The reaction [C2H3O2]* + Ru(dmpd)2 → dmpd* + [C2H3O2]Ru(dmpd) (Ru(dmpd)2 = bis(2,4-dimethylpentadienyl)ruthenium) at a full inhibitor layer of acetic acid (bound by AcOH + OH* → C2H3O2* + H2O; 0.7 per nm²) on methylated a-SiO₂ representing SiOCH, with surface densities of 2.8 nm⁻² for Si-CH₃ and 1.4 nm⁻² for OH (supercell area of 1.45 nm²) was studied in HSE06-D3(BJ)//r2SCAN+rVV10 (remark: not checked against measurements; a higher saddle may lie on the way; a spectator ligand has slipped on or left its metal; from a constrained structure, not a true saddle; one patch of a glass that a learned potential made; the slab may have a lower form), where its transition-state energy referenced to the reactants at infinite separation equals 3.27 eV and its ΔE‡ (from the adsorbed state) equals 4.00 eV.